rev-vdW-DF2 predicts that Rh(CH2CHCH2)3* → Rh(CH2CHCH2)2* + CH2CHCH2* on NH-precovered Rh(111) (3.8 NH/nm²) (cell cross-section 1.57 nm^2) (remark: this method missed its lab check on clean surfaces' barriers; only an estimate, as no saddle converged) has a forward activation barrier from the adsorbed reactant of 0.54 eV.
optB88-vdW//rev-vdW-DF2 predicts that N2O* → NO* + N* on Ru(0001) precovered with 5.9 CH3/nm² (cell cross-section 1.02 nm^2) (remark: the same calculation in rev-vdW-DF2 missed its lab check on clean surfaces' barriers) has a forward activation barrier from the adsorbed reactant of 0.25 eV, a reverse Ea relative to isolated adsorbed products of 2.28 eV, an ETS relative to the gas-phase reactant of -1.07 eV and a transition-state energy relative to that on the clean surface, both referenced to the gas phase of 0.08 eV.